Calculated properties

formula  space group  case  method  γ_surf [J/m^2]
niobium vanadium oxide NbVO₅  Cm  (010)-oriented surface, 3.7 Å thick layer  r2SCAN+D3(BJ)-ATM  0.66